Calculated properties

180° DW on (101̄0) in wurtzite-type BeO, the zigzag inversion boundary IDB*, at -2% biaxial strain across the polar axis by r²SCAN+rVV10 (remark: not checked against measurements) => areal energy density of the domain wall 250 mJ/m², activation energy per unit area for moving the entire domain wall one step 581.3 mJ/m², lattice depinning field of the domain wall moving as a whole, 0 K 37 MV/cm, domain-to-domain polarization change, ΔP 261.2 μC/cm2
the 180° domain wall on (11-20) in wurtzite Al0.667Y0.333N, the armchair inversion boundary, one random arrangement of 240 sites by r²SCAN on r²SCAN+rVV10 geometries (remark: not checked against measurements) => areal energy density of the domain wall 202 mJ/m², average Peierls-type barrier for one-step motion of a flat domain wall 171 mJ/m²